formula  symmetry  functional  result
NaPbF3  #161  r2SCAN + spin-orbit coupling  SOC-induced valence-band spin splitting 3 meV; conduction-band spin splitting 52 meV; conduction-band spin-splitting coefficient α 0.41 eV Å
C8H6Cl3NO  #7  r2SCAN+rVV10  ΔE_f -0.23 eV per atom
(NH4)2Si(NH3)S3·2NH3  #2  r2SCAN+rVV10  CBM effective mass 0.42 m₀
Li2YbTaF8  #82  DFT-r2SCAN  absolute value of the spin moment μ_S at the Yb site (SOC included) 0.14 Bohr magnetons; absolute value of the spin moment μ_S at the Ta site (SOC included) 0.59 Bohr magnetons; total spin moment (SOC included) 1.08 μB per formula unit
Sc2Ta2C3  #12  DFT-r2SCAN  elastic stiffness C11 291 GPa; elastic stiffness C12 84.9 GPa; elastic stiffness C13 118 GPa; elastic stiffness C22 392 GPa; elastic stiffness C23 83.1 GPa; elastic stiffness C33 398 GPa
HgInSeCl  #156  r2SCAN+rVV10  electron DOS effective mass 0.24 m₀; 300 K effective density of conduction-band states N_C 2.9e+18 cm⁻³; energy of the next conduction band above the lowest one 3.03 eV; hole effective mass m_h* 0.94 m₀; hole density-of-states effective mass 1.4 m₀; effective density of states in the valence band at 300 K 4e+19 cm⁻³
C14H17ClN2OS2  #2  r2SCAN+rVV10 shifted to the HSE06 gap  long-wavelength index of refraction 1.82; high-frequency dielectric constant 3.30; index of refraction n for 589 nm light 1.87; birefringence in the long-wavelength limit 0.262; 589 nm birefringence 0.307; Abbe's number 21
YMg4Pd5  #123  DFT-r2SCAN  average atomic basin volume of yttrium from Bader analysis 14.8 Å^3; average atomic basin volume of magnesium from Bader analysis 5.7 Å^3; average atomic basin volume of palladium from Bader analysis 26.2 Å^3
MnCo2CuN  #123  DFT-r2SCAN  shortest Co–N distance 1.86 Å; shortest Mn–N distance 1.95 Å; shortest Mn–Cu distance 2.64 Å
AgScF4  #65  r2SCAN shifted to the HSE06 gap  long-wavelength index of refraction 1.54; high-frequency dielectric constant 2.38; index of refraction n for 589 nm light 1.56; birefringence in the long-wavelength limit 0.082; 589 nm birefringence 0.089; Abbe's number 55
C5H5CdCl3N4  #14  r2SCAN+rVV10  average atomic basin volume of cadmium from Bader analysis 15.8 Å^3; average atomic basin volume of carbon from Bader analysis 8.8 Å^3; average atomic basin volume of nitrogen from Bader analysis 14.6 Å^3; average atomic basin volume of hydrogen from Bader analysis 4.8 Å^3; average atomic basin volume of chlorine from Bader analysis 30.9 Å^3
LiTlY2S4  #63  DFT-r2SCAN  Tl 6s orbital occupancy per atom 1.9; centroid of the occupied Tl 6s PDOS (E_VBM = 0) -3.81 eV; Tl 6p orbital occupancy per atom 0.8; Y 4d orbital occupancy per atom 1.7; S 3p orbital occupancy per atom 4.9; centroid of the occupied S 3p PDOS (E_VBM = 0) -2.07 eV